- tetragonal Ag9In2Ga [P4/mmm], He_i×, 24-atom cell, from the pure elements: PBEsol defect formation enthalpy ΔHf 3.1 eV
- Ta5Ti3C8 [C222], neutral C vacancy (site 3 of 3), 32-atom cell, from the pure elements: PBEsol defect formation enthalpy ΔHf 0.7 eV
- tetragonal Ge4SiC [I-4m2], V_C×, 30-atom cell, from the pure elements: r2SCAN defect formation enthalpy ΔHf -0.6 eV
- Sc4AgZnGa2 [R-3m], neutral Sc-on-Ga antisite, 32-atom cell, from the pure elements: r2SCAN-L (remark: doubtful: it includes the strain energy of another functional's geometry) defect formation enthalpy ΔHf 2.4 eV
- tetragonal Y2Ru3PtSi4 [P-4m2], V_Si× (next to 2 Pt, 2 Ru and 1 Si), 30-atom cell, from the pure elements: PET-MAD-S 1.6 (machine-learned potential) defect formation enthalpy ΔHf 3.1 eV
- trigonal HfSn3SSe7 [P3m1], V_Se× (site 4 of 7), 36-atom cell, from the pure elements: r2SCAN+D3(BJ) defect formation enthalpy ΔHf 1.5 eV
- trigonal ordered WS0.25Te1.75 [P3m1], V_Te× (site 7 of 7), 36-atom cell, from the pure elements: MACE-MPA-0 (machine-learned potential) (remark: doubtful: it includes the strain energy of another functional's geometry) defect formation enthalpy ΔHf 2.0 eV
- trigonal Au4In3Sn2Sb [P3m1], V_In× (site 1 of 3), 30-atom cell, from the pure elements: PBEsol defect formation enthalpy ΔHf 0.8 eV
- tetragonal Mg4Ag3In [P4/mmm], V_Ag× (site 2 of 3), 64-atom cell, from the pure elements: LDA (remark: doubtful: it includes the strain energy of another functional's geometry) defect formation enthalpy ΔHf 0.9 eV
- cubic Ti2MoAu [Fm-3m], Au_Ti×, 32-atom cell, from the pure elements: MACE-MPA-0 (machine-learned potential) defect formation enthalpy ΔHf 1.1 eV
- rhombohedral YSc2AlN4 [R-3m], Al_Y×, 32-atom cell, from the pure elements: HSE06 (remark: doubtful: it includes the strain energy of another functional's geometry) defect formation enthalpy ΔHf 1.9 eV
- orthorhombic CaLa2Cu4Si4 [Immm], Cu_Si× (3-fold site), 33-atom cell, from the pure elements: r2SCAN+SOC (remark: doubtful: it includes the strain energy of another functional's geometry) defect formation enthalpy ΔHf 1.4 eV
- AuBiOS [Cmme], neutral Bi-on-S antisite, 32-atom cell, from the pure elements: PBEsol (remark: doubtful: the cell's symmetry or starting geometry may have kept it from a lower structure) defect formation enthalpy ΔHf 2.2 eV
- monoclinic ordered Sc0.125In0.75Ga0.125N [C2/m], V_In× (site 2 of 3), 32-atom cell, from the pure elements: r2SCAN defect formation enthalpy ΔHf 4.8 eV
- orthorhombic W2MoVSe8 [Pmm2], Vac_Se× (site 4 of 4), 24-atom cell, from the pure elements: HSE06 (remark: doubtful: it includes the strain energy of another functional's geometry) defect formation enthalpy ΔHf 1.9 eV
- monoclinic Ge2BiSb3Te8 [Cm], Sb_i×, 42-atom cell, from the pure elements: LDA (remark: doubtful: it includes the strain energy of another functional's geometry) defect formation enthalpy ΔHf 1.3 eV
- triclinic SrLaGa2 [P-1], Sr_i×, 32-atom cell, from the pure elements: PET-MAD-S 1.6 (machine-learned potential) defect formation enthalpy ΔHf 2.2 eV
- trigonal ordered Pb2SnSe2.5Te0.5 [P3m1], V_Se× (site 5 of 5), 36-atom cell, from the pure elements: LDA (remark: doubtful: it includes the strain energy of another functional's geometry) defect formation enthalpy ΔHf 2.4 eV
- cubic AgAuSn [F-43m], V_Sn×, 24-atom cell, from the pure elements: MS-B86bl (remark: doubtful) defect formation enthalpy ΔHf 2.1 eV
- tetragonal Ag12InSn3 [P4/mmm], V_Sn× (site 1 of 2), 32-atom cell, from the pure elements: r2SCAN (remark: doubtful) defect formation enthalpy ΔHf 0.5 eV
- monoclinic La6Sb3As2Te [C2/m], V_As×, 36-atom cell, from the pure elements: HSE06 (remark: doubtful: it includes the strain energy of another functional's geometry) defect formation enthalpy ΔHf 4.1 eV
- Ca2Pd3Ag [R-3m], neutral Pd vacancy, 24-atom cell, from the pure elements: PBEsol defect formation enthalpy ΔHf 1.9 eV
- tetragonal ordered In0.4Al0.6As0.8Sb0.2 [I-4m2], Al_As× (site 1 of 2), 30-atom cell, from the pure elements: MACE-MPA-0+D3(BJ) (machine-learned potential) defect formation enthalpy ΔHf 2.0 eV
- tetragonal TiTe [P4/nmm], Ti_i×, 32-atom cell, Te-rich: r2SCAN+D3(BJ)-ATM defect formation enthalpy ΔHf 3.5 eV